{"compound": "In12Ga11Si2P23", "space_group": "#156", "method": "r2SCANh", "formation energy [eV atom⁻¹]": -0.38}
{"compound": "Gd2RhAg", "space_group": "#123", "method": "DFT (r2SCAN)", "formation energy [eV atom⁻¹]": -0.52}